formula, theory, energy relative to the initial configuration [eV]
(001) surface of silicon after addition of 1 B and 2 Ga (geometry 187787), PBEsol, -2.89